* diamond cubic Si (No. 227), N_Si–O_i pair, charge 0, spin 1/2, about C1 symmetry, nucleus: Si with 4 Si at 2.35 to 2.36 Å, 5.84 Å from the atom with the most spin: HSE (remark: the isotropic part lacks core polarization) isotropic ²⁹Si hyperfine coupling a -18.9 MHz, axial ²⁹Si hyperfine coupling b (A∥ = a + 2b) -2.07 MHz
* 4H-SiC (P63mc), interstitial Ta, 4H polytype, charge 0, spin 1/2, about C3v symmetry, nucleus: Si with 4 C at 1.78 to 2.01 Å and 1 Ta at 2.25 Å, 2.25 Å from the atom with the most spin, mean of 3 alike: DD-PBE0 on HSE06 geometries (remark: the isotropic part lacks core polarization) isotropic ²⁹Si hyperfine coupling a 9.12 MHz, axial ²⁹Si hyperfine coupling b (A∥ = a + 2b) -1.86 MHz
* β-Si3N4 (No. 176), H_i–O_i pair, charge 0, spin 1/2, about C1 symmetry, nucleus: Si with 4 N at 1.71 to 1.75 Å, 2.94 Å from the atom with the most spin: r²SCAN on HSE06 geometries (remark: this charge is never the stable one; the isotropic part lacks core polarization) isotropic ²⁹Si hyperfine coupling a 10.2 MHz, axial ²⁹Si hyperfine coupling b (A∥ = a + 2b) -0.81 MHz
* alpha-quartz SiO2 (P3221), N on O's site next to interstitial Cu, charge +2, spin 1, about C1 symmetry, nucleus: Si with 3 O at 1.57 to 1.64 Å and 1 N at 1.77 Å, 1.77 Å from the atom with the most spin, mean of 2 alike: PBEsol on HSE06 geometries (remark: the isotropic part lacks core polarization) isotropic ²⁹Si hyperfine coupling a 13.5 MHz, axial ²⁹Si hyperfine coupling b (A∥ = a + 2b) -0.53 MHz
* zinc-blende Si0.5Ge0.5 (No. 216), Ge_i, an ordered alloy, charge +1, spin 1/2, about Cs symmetry, nucleus: Si with 4 Ge at 2.40 to 2.41 Å, 4.58 Å from the atom with the most spin, mean of 2 alike: DD-PBE0 on HSE06 geometries (remark: this charge is never the stable one; the isotropic part lacks core polarization) isotropic ²⁹Si hyperfine coupling a -59.0 MHz, axial ²⁹Si hyperfine coupling b (A∥ = a + 2b) -2.23 MHz
* Si2N2O (No. 36), O_N, charge -2, spin 1/2, about C1 symmetry, nucleus: Si with 1 O at 1.64 Å and 3 N at 1.71 to 1.73 Å, 3.17 Å from the atom with the most spin: PBEsol on HSE06 geometries (remark: this charge is never the stable one; the isotropic part lacks core polarization) isotropic ²⁹Si hyperfine coupling a -53.0 MHz, axial ²⁹Si hyperfine coupling b (A∥ = a + 2b) -2.54 MHz